## polar dissociation of an isolated IF2 molecule to IF⁺ and F⁻ by electron impact
ωB97M-V//ωB97X-D3(BJ) results
remark: not checked against measurements
thermochemical threshold energy at 0 K: 9.10 eV

## gas-phase dissociative ionization e⁻ + Ga(NMe2) → Ga⁺ + NMe2 + 2 e⁻
PBE0-D3(BJ)//ωB97X-D3(BJ) results
remark: not checked against measurements
thermochemical threshold energy at 0 K: 9.04 eV

## gas-phase dissociative electron attachment e⁻ + ZnMe(vinyl) → ZnMe + C2H3⁻
PBE0-D3(BJ)//ωB97X-D3(BJ) results
remark: not checked against measurements
thermochemical threshold energy at 0 K: 2.82 eV

## gas-phase dissociative electron attachment e⁻ + HfCl3(dmp) → HfCl2(dmp) + Cl⁻, dmp: 3-dimethylaminopropyl
B2GP-PLYP-D3(BJ)//ωB97X-D3(BJ) results
remark: not checked against measurements
thermochemical threshold energy at 0 K: 1.91 eV

## the gas-phase dissociative ionization e⁻ + InMe(NHtBu) → In(NHtBu)⁺ + CH3 + 2 e⁻
B2GP-PLYP-D3(BJ)//ωB97X-D3(BJ) results
remark: not checked against measurements
thermochemical threshold energy at 0 K: 7.83 eV

## dissociative ionization of gaseous PtOF into PtO + F⁺ + 2 e⁻ by electron impact
r²SCAN-D4//ωB97X-D3(BJ) results
remark: not checked against measurements; a ground state's spin is unsure
thermochemical threshold energy at 0 K: 21.43 eV

## process e⁻ + GeF(NH2)3 → GeF(NH2)2 + NH2⁻ (dissociative attachment, gas phase)
ωB97M-V//ωB97X-D3(BJ) results
remark: not checked against measurements
thermochemical threshold energy at 0 K: 3.12 eV

## gas-phase dissociative ionization e⁻ + GeCl2(OMe2) → GeCl(OMe2) + Cl⁺ + 2 e⁻
r²SCAN-D4//ωB97X-D3(BJ) results
remark: not checked against measurements
thermochemical threshold energy at 0 K: 17.18 eV

## gas-phase dissociative electron attachment e⁻ + RuCpMe → RuMe + Cp⁻
ωB97M-V//ωB97X-D3(BJ) results
remark: not checked against measurements; unsure, as CCSD(T) disagrees
thermochemical threshold energy at 0 K: 2.08 eV

## gas-phase electron-impact dissociative ionization e + ScH2(NH2) → ScH2⁺ + NH2 + 2e
B2GP-PLYP-D3(BJ)//ωB97X-D3(BJ) results
remark: not checked against measurements; a ground state's spin is unsure
thermochemical threshold energy at 0 K: 11.16 eV

## gas-phase electron–AsO2F collision process yielding the AsO2⁺ fragment ion, a neutral F atom and 2 free electrons
CCSD(T)//ωB97X-D3(BJ) results
remark: not checked against measurements
thermochemical threshold energy at 0 K: 14.62 eV

## gas-phase ion-pair formation e⁻ + Ge(OMe) → Ge⁻ + OCH3⁺ (rearranged) + e⁻
ωB97M-V//ωB97X-D3(BJ) results
remark: not checked against measurements
thermochemical threshold energy at 0 K: 9.64 eV

## the gas-phase dissociative ionization e⁻ + In(C5Me5)Me2 → In(C5Me5)Me + CH3⁺ + 2 e⁻
ωB97M-V//ωB97X-D3(BJ) results
remark: not checked against measurements
thermochemical threshold energy at 0 K: 12.22 eV

## gas-phase dissociative ionization e⁻ + ZrCl2(NEtMe) → ZrCl2 + NEtMe⁺ (rearranged) + 2 e⁻
B2GP-PLYP-D3(BJ)//ωB97X-D3(BJ) results
remark: not checked against measurements
thermochemical threshold energy at 0 K: 9.39 eV

## gas-phase DEA reaction ZrCl3Br + e⁻ → ZrCl3⁻ + Br
CCSD(T)//ωB97X-D3(BJ) results
remark: not checked against measurements; a ground state's spin is unsure
thermochemical threshold energy at 0 K: 2.75 eV

## dissociative ionization of gaseous OsF2 into OsF + F⁺ + 2 e⁻ by electron impact
ωB97M-V//ωB97X-D3(BJ) results
remark: not checked against measurements; includes a large, rough spin-orbit shift
thermochemical threshold energy at 0 K: 22.59 eV